According to PBEsol, the band of the rock of CH2 bonded to C and Si (mixed with the rock of CH3 bonded to C; rock of CH2 bonded to two C; the higher in wavenumber of 2 such; one mode per cell) at the reacting site after the step O-H* + Si(nPr)Cl3 → O-Si(nPr)Cl2* + HCl on hydroxyl-terminated α-Al$_{2}$O$_{3}$(0001) (15.3 μ-OH/nm²) (1.4 nm² per periodic cell) (remark: not checked against measurements; the product may have lower forms) has an integrated IR absorption intensity per cell, polarised along the surface normal of 0.1 km/mol.
According to DD-r2SCAN, sulfur at the phosphorus position next to carbon at the phosphorus position in zinc-blende InP (space group F$\bar{4}$3m) (most favourable atomic arrangement for each defect charge) has a defect relaxation volume for q = 0 of -20.5 Å³, a biaxial strain coefficient of the defect formation energy ((001) plane, tensile positive), lowest value over all orientations, charge state 0 of 78 meV/%, a largest (most positive or least negative) strain derivative of the formation energy among defect orientations, (001) biaxial tension, q = 0 of 85 meV/%, a minimum ∂E$_{form}$/∂ε over orientations, uniaxial tension along [110] with lateral relaxation, charge state 0 of 35 meV/% and a dE_f/dε for uniaxial stress ∥ [110] (ε > 0 in tension, q = 0, max. over orientations) of 43 meV/%.
According to r2SCAN+rVV10, a C atom (in C9H24N3Ti; bonded to 3 H and C; one of 3 alike) of the adsorbed product of the step O-H* + Ti(NEtMe)4 → O-Ti(NEtMe)3* + HNEtMe on hydroxylated anatase TiO$_{2}$ (001) facet with 4.7 singly coordinated OH groups per nm² (surface concentration Γ = 0.78 nm⁻²) (remark: the real surface's full reconstruction is left out; the product may have lower forms) has a bond length d(C-H) of 1.09 Å, a carbon–carbon bond length of 1.53 Å and a Δz above the uppermost heavy atom of the adsorbate-free surface of 3.2 Å.
At the RPBE level, Na/Ag(111) (single adatom) (remark: the same calculation in r2SCAN+rVV10 missed its lab check on barriers) shows an E$_{a}$ for hopping along the fast-diffusion direction of 0.011 eV.